DFT results

crystal; symmetry; case; theory; result
trigonal AsBiGaIn; No. 156; (11-20) plane strained biaxially by +2%; DFT-LDA; volume 30 Å³ per atom
In4P2AsSb; I-42m; -; GGA-PBE; "energy relative to the Pmm2 order -0.782 meV/atom; highest zone-centre vibration of the computed cell 294.4 cm⁻¹"
Mg3Cd5Te8; Pm; -; DFT-LDA; volume 33 Å³ per atom
orthorhombic BFeNi; No. 69; -; PW91; "density of states within about 0.2 eV of the Fermi level 0.793 states/eV per atom; spin polarisation near the Fermi level -14.52 %; largest spin moment on one atom 1.797 μB"